DFT results

DFT-PBEsol run on orthorhombic TiIrGe [Pnma], neutral vacancy on the Ir sublattice, 24-atom supercell finished: density of states within about 0.4 eV of the Fermi level = 0.685 states/eV per atom
DFT-HSE06 run on orthorhombic Sn₂Se₃ [Pnma], (010) surface plane, 6.0 Å thick layer (remark: doubtful: the cells may differ in a second way, such as a distortion that only some of them made, so their differences needn't come from the stated change) finished: ionization potential = 6.2 eV
MACE-MPA-0 (machine-learned potential) run on monoclinic Ca₂ZnGa₆ [C2/m] finished: formation energy = -0.3 eV per atom
DFT-HSE06 run on tetragonal NaZnAsO₄ [I-4] finished: computed widest gap near the Fermi level = 4.907 eV, computed gap between filled and empty levels = 4.907 eV
rev-vdW-DF2 run on rhombohedral B₂PSb [R3m], (11-20) surface plane, 3.5 Å thick layer finished: electron affinity = 4.3 eV
DFT-r2SCAN run on rhombohedral MgPbF₆ [R-3], (11-20) surface plane, 8.0 Å thick layer finished: ionization potential = 9.6 eV
HISS run on RaBe2P2 [I4/mmm], (100) surface, 7.5 Å film finished: ionization potential = 4.6 eV
DFT-HSE06 run on LaAu₂ZnAl, thin (100)-oriented layer, t ≈ 8 Å, outermost Al atoms replaced with Si finished: work function = 3.6 eV
DFT (LDA) run on lithium niobite (LiNbO₂), Nb-site Ga, 1 out of 8 finished: computed widest gap near the Fermi level = 0.499 eV, computed gap between filled and empty levels = 0.075 eV
MS2 run on Fr2TeCl6 [Fm-3m] finished: formation energy = -1.4 eV per atom
DFT-PBEsol run on MnAg3S4 [I-42m] finished: transverse speed of sound in a polycrystal = 1.458 km/s, elastic Debye temperature = 179.9 K
r²SCAN+D4 run on tetragonal Na₂BaSiSe₄ [I-42m], neutral Se-on-Na antisite defect, 32-atom supercell finished: net spin moment of the cell = 1 μB, largest spin moment on one atom = 0.517 μB
r²SCAN+rVV10+SOC run on Sc5Fe2Cu [Fmmm], Au substituting for Cu, 1 in 4 (remark: doubtful: it includes the strain energy of another functional's geometry) finished: substitution energy = -1.8 eV
r²SCAN+D3(BJ)-ATM run on trigonal La₂Pd₆Sn [P-3m1], (10-11) surface plane, 15.4 Å thick layer finished: density of states within about 0.2 eV of the Fermi level = 0.540 states/eV per atom
DFT-PBEsol run on rhombohedral SrCrF₆ [R-3m], (11-20) surface plane, 7.1 Å thick layer finished: density of states within about 0.2 eV of the Fermi level = 0.903 states/eV per atom, spin polarisation near the Fermi level = 100 %, largest spin moment on one atom = 1.560 μB
DFT-HSE06 run on tetragonal HfWTi₂O₈ [P-4m2], O-site N (next to 1 Ti and 2 W), 3.12% N doping finished: density of states within about 0.4 eV of the Fermi level = 0.129 states/eV per atom
DFT-PBEsol run on monoclinic Sc₃AsTe₂ [C2/c], neutral Te-on-Sc antisite defect (site 2 of 2), relative to the pure elements, supercell of 36 atoms finished: formation energy = 3.1 eV
optPBE-vdW run on monoclinic Fe₄Ir₃Ni [C2/m], Fe-site Os, 1 out of 16 (remark: not the ground state) finished: density of states within about 0.4 eV of the Fermi level = 1.234 states/eV per atom, spin polarisation near the Fermi level = 7.71 %, net spin moment of the cell = 33.92 μB, largest spin moment on one atom = 2.261 μB
r²SCAN+rVV10 run on tetragonal Mg₁₄AgIn [P4/mmm], neutral vacancy on the Mg sublattice (site 3 of 5), 32-atom supercell finished: density of states within about 0.4 eV of the Fermi level = 0.408 states/eV per atom
PET-OMAD-S (machine-learned potential) run on monoclinic La₂Ir₂Ga₃ [C2/m] finished: formation energy = -0.8 eV per atom
DFT-HSE06 run on cubic IrRhIn₂ [Fm-3m], (110) surface plane, 6.8 Å thick layer finished: computed band gap = 0.0 eV
EV93 run on monoclinic ScHf₂Co₄Si₄ [C2/m] finished: density of states within about 0.4 eV of the Fermi level = 0.639 states/eV per atom
optB88-vdW run on wolframite InTaO4 [P2/c], Ni substituting for In, 1 in 4 finished: net spin moment of the cell = 1 μB, largest spin moment on one atom = 0.846 μB
DFT-HSE06 run on MgHfRhGa [F-43m], neutral Ga vacancy, 32-atom cell finished: density of states within about 0.4 eV of the Fermi level = 0.408 states/eV per atom
DFT-PBEsol run on Ga2V2O7 [C2/m], (010) surface, 8.5 Å film finished: work function = 4.7 eV
DFT-HSE06 run on MgCd4S5 [I-4m2] finished: formation energy = -0.9 eV per atom
HSE06+D3(BJ) run on monoclinic NbW₃S₃Se₅ [Cm], neutral vacancy on the W sublattice (site 2 of 3), relative to the pure elements, supercell of 24 atoms (remark: doubtful: it includes the strain energy of another functional's geometry) finished: formation energy = 4.1 eV
r²SCAN+D3(BJ)-ATM run on SrHfCu4Al2 [P-6m2], neutral Sr vacancy, 32-atom cell finished: density of states within about 0.4 eV of the Fermi level = 0.438 states/eV per atom
DFT-r2SCAN run on Mg3BN3 [P63/mmc], Cu substituting for B, 1 in 6 finished: net spin moment of the cell = 2 μB, largest spin moment on one atom = 0.447 μB
DFT-HSE06 run on monoclinic Y₆GeTe₃Se₂ [C2/m], (010) surface plane, 12.4 Å thick layer finished: computed band gap = 0.0 eV
DFT-r2SCAN run on monoclinic Sc₂In₃AlN₆ [Cm] finished: computed widest gap near the Fermi level = 1.768 eV, computed gap between filled and empty levels = 1.768 eV
DFT (LDA) run on orthorhombic Ba₂IrPdIn₄ [Amm2], (010) surface plane, 9.0 Å thick layer finished: work function = 3.1 eV